Compound, Space group, Case, Functional, Result
IrBaSbO6 (11-20) surface, "P312, #149", film thickness 8.0 Å, r2SCAN+D3(BJ), net magnetic moment 0.07 μB/atom
V3SiC (001) surface, "Pnma, #62", film thickness 5.6 Å, PET-OMAD-S (machine-learned potential), surface energy 2.73 J/m2